Calculated properties

r2SCAN gives A15 V3Pd (Pm-3n) a K0 of 184 GPa.
r2SCAN+rVV10 predicts that Rb4At3Br (Cmmm) has a formation energy per atom of -1.62 eV atom⁻¹.
r2SCAN predicts that Zr6SnN (R-3) has a σ_abs/V for a small spherical nanoparticle in water at λ = 400–700 nm of 14 μm²/μm³ and a σ_abs/V for a small spherical nanoparticle in water at λ = 700–1350 nm of 4.8 μm²/μm³.
r2SCAN predicts that YRhPdZn (F-43m) has a partial DOS of Y 4d states at EF per eV and Y atom of 0.52, a partial DOS of Rh 4d states at EF per eV and Rh atom of 0.49, a partial DOS of Pd 4d states at EF per eV and Pd atom of 0.29 and a partial DOS of Zn 3d states at EF per eV and Zn atom of 0.008.